DFT results

When N on O's site with added H near the interface of amorphous Al2O3 on amorphous InGaZnO4 (6.5 Å into the amorphous InGaZnO4 from interface 1) is calculated with hybrid DFT (HSE06) (remark: one site in one model; includes a wider rearrangement of the stack; an unsure charge correction; its depth differs with its charge; the passivant doesn't stay bonded at the defect; not checked against measurements), the binding energy relative to interstitial H 4.7 Å into amorphous InGaZnO₄, bound positive, Fermi level at the amorphous InGaZnO₄ valence band edge is -0.95 eV and the binding energy of H relative to interstitial H at 4.7 Å into the amorphous InGaZnO₄, positive for bound, E_F at the a-InGaZnO₄ midgap is -0.95 eV.